DFT results

Crystal & Symmetry & experimental value & Functional & ΔE$_f$ [eV atom⁻¹] \\
\hline
Ba2InF8 & P-1 & - & DFT (r2SCAN) & -3.3 \\
Cs2ScGaSe4 & Fddd & - & r2SCAN+rVV10 & -1.5 \\
Sr2AcGaO5 & I4/mcm & - & DFT (r2SCAN) & -3.0 \\
Zr$_3$MnRh$_2$ & Cmmm & - & DFT (r2SCAN) & -0.6 \\
CaCu$_6$As$_4$ & I4/mmm & - & DFT (r2SCAN) & -0.3 \\
LaGa$_2$Br$_5$ & C2/c & - & r2SCAN+rVV10 & -1.3 \\
ScHfCuZn & P4mm & - & DFT (r2SCAN) & -0.2 \\
Na$_2$Ti(PO$_4$)$_2$ & P$\bar{3}$ & - & DFT (r2SCAN) & -2.6 \\
Rb$_3$CmO$_4$ & P2/c & - & DFT (r2SCAN) & -2.0 \\
BaBeCl$_4$ & Pnna & - & r2SCAN+rVV10 & -2.4 \\
Ca$_3$NiTiO$_6$ & R$\bar{3}$c & - & r2SCAN+U & -2.9 \\
Sr$_7$V$_4$Te$_{12}$O$_{41}$ & P$\bar{1}$ & - & DFT (r2SCAN) & -2.0 \\
TlCuSnCl$_6$ & P$\bar{3}$1c & - & r2SCAN+rVV10 & -1.1 \\
HfCo$_4$Sn$_6$ & I$\bar{4}$2m & - & DFT (r2SCAN) & 0.0 \\
TaPd$_9$Sb$_2$ & P4/mmm & - & DFT (r2SCAN) & -0.4 \\
BaCu9Si4 & I4/mcm & - & DFT (r2SCAN) & -0.2 \\
SrScRuO$_6$ & P312 & - & DFT (r2SCAN) & -2.1 \\
Sr2CuFeO6 & P4/mmm & - & r2SCAN+U & -1.9 \\
CaCuAlSi$_2$ & I$\bar{4}$m2 & - & DFT (r2SCAN) & -0.4 \\
Cs$_3$Ag$_3$Sb$_2$ & R$\bar{3}$m & - & r2SCAN+rVV10 & -0.4 \\
Na$_2$Zn$_3$F$_8$ & C2/m & - & DFT (r2SCAN) & -2.7 \\
ditungsten nitride & P6$_3$/mmc & W2N (Fm-3m): formation enthalpy = -17.2 kcal/mol, or -0.249 eV/atom (298 K) & DFT (r2SCAN) & -0.2 \\
AuIn$_4$ & Ccce & - & DFT (r2SCAN) & -0.2 \\
C$_{12}$H$_{14}$O$_6$ & C222$_1$ & - & r2SCAN+rVV10 & -0.4 \\
MnPd$_3$Te$_8$ & C2/m & - & r2SCAN+rVV10 & -0.3 \\
Sc4FeCu3 & P4/mmm & - & DFT (r2SCAN) & -0.2 \\
Cs2CoP4O12 & P21/c & - & r2SCAN+U & -2.4 \\
EuSi$_6$ & Cmcm & - & DFT (r2SCAN) & -0.1 \\
PdPt3 & Cmmm & - & DFT (r2SCAN) & 0.0 \\
LiYGe$_2$O$_6$ & C2/c & - & DFT (r2SCAN) & -2.4 \\
ordered Ba$_{1.75}$Sr$_{1.25}$MoN$_4$ & P2$_1$ & - & DFT (r2SCAN) & -1.1 \\
HfIn$_2$ & Pnma & - & DFT (r2SCAN) & -0.2 \\